HSE06 gives LiSc2NbO6 (R3) (+4.5% biaxial strain in the (0001) plane) a calculated smallest direct gap of 5.245 eV, a strain-induced change in total energy of 45.20 meV/atom and a mean in-plane normal stress in the tension-positive convention of 13.18 GPa.
DD-RSH-CAM predicts that tetragonal zinc selenate (I41/a) has a calculated smallest direct gap of 6.615 eV.
TPSS gives trigonal AlB2P3 (P3m1) (-0.75% uniaxial strain along [0001]) a calculated smallest direct gap of 1.656 eV.
GW (G₀W₀@r2SCAN) gives orthorhombic SnGe4Si (Imm2) (at 1.5 GPa) a calculated smallest direct gap of 0.748 eV.
LDA predicts that rhombohedral RbK2LaBr6 (R3) (+1% biaxial strain in the (0001) plane) has a calculated smallest direct gap of 4.222 eV.
LAK predicts that hexagonal Al3PAs2 (P63mc) (-3% uniaxial strain along [1-100], other dimensions held) has a calculated smallest direct gap of 2.766 eV.
evGW0@r2SCAN predicts that GaAl2Sb3 (C2221) has a calculated smallest direct gap of 1.521 eV.
r²SCAN predicts that trigonal AlSiP (P3m1) has a calculated smallest direct gap of 2.326 eV.
AK13 gives trigonal ZrHf2SSe5 (P3m1) a calculated smallest direct gap of 1.364 eV.
HSE06 predicts that triclinic Mg4Sn3GeAs8 (P1) has a calculated smallest direct gap of 1.360 eV.
r2SCANh+SOC gives rhombohedral Cd2SSe (R3m) a calculated smallest direct gap of 1.573 eV.
PBE0 gives monoclinic BeCdSe2 (Cm) a calculated smallest direct gap of 3.137 eV.